Simulation summary

compound, symmetry, method, S 3p electron count per atom (filled states), occupied S 3p band center relative to the valence band maximum [eV]
C6H10N2S2, C2/c, r²SCAN+rVV10, 4.3, -1.64